HfNbSnS6 (R3)
functional: r2SCAN+D3(BJ)
min. optical phonon freq. at Γ (imag. as negative): 48.67 cm⁻¹

Ca₃Sn₂Cu₂As₄ (calcium tin copper arsenide) (P3̄m1)
functional: PET-OMAD-S (machine-learned potential)
stiffness matrix element C44: 25.64 GPa
Poisson's ratio (Voigt–Reuss–Hill average): 0.230
longitudinal wave velocity of the polycrystalline aggregate: 4.104 km/s
shear sound speed (polycrystalline): 2.430 km/s
θ_D from the mean sound velocity: 282.9 K

SrAl3Si (I4mm)
functional: PBEsol+D3(BJ)
formation energy per atom: -0.26 eV atom⁻¹

KPN₂ (Fd3̄m)
functional: r²SCAN
remark: without LO-TO splitting
top zone-centre optical mode: 1335 cm⁻¹

WVTiC₃ (tungsten vanadium titanium carbide) (P6̄)
functional: PET-OMat-S (machine-learned potential)
min. optical phonon freq. at Γ (imag. as negative): 160.6 cm⁻¹

Al₂GaAs₂Sb (I4̄m2)
functional: DD-r2SCANH
calculated band-gap energy: 1.72 eV

ordered ZnS₀.₈Te₀.₂ (R3m)
functional: LDA
remark: doubtful: the gap is so narrow that the bands may be crossed or inverted
calculated band-gap energy: 0.04 eV

MgAs₂O₆ (P3̄1m), -1.6% uniaxial strain along [11-20]
functional: SevenNet-l3i5 (machine-learned potential)
min. optical phonon freq. at Γ (imag. as negative): 168.9 cm⁻¹